Calculated properties

Ni12 Si1 Ti3 (P4/mmm, No. 123) by r2SCAN → position of the reflectivity dip 560 nm, R at the reflectance dip 61 %
Pd1 S2 V1 (R3m, No. 160) by r2SCAN → position of the reflectivity dip 510 nm, R at the reflectance dip 41 %